First-principles data

L12 Fe3Ge, Sc_Fe defect, 1 in 24 by MACE-MPA-0 (machine-learned potential) -> substitutional energy -0.2 eV
rhombohedral GeBi2Te4 [R-3m, No. 166], Re_Bi defect, 1 in 8 by optB88-vdW (remark: doubtful: it includes the strain energy of another functional's geometry) -> substitutional energy 2.6 eV
tetragonal Ca2AgAl7 [P4mm, No. 99], Li_Ag defect, 1 in 4 by PET-OMat-S (machine-learned potential) -> substitutional energy 0.6 eV
rhombohedral PtTe [R-3m, No. 166], substitutional vanadium on the Pt site, 1 in 14 by r2SCAN+rVV10 -> substitutional energy 0.5 eV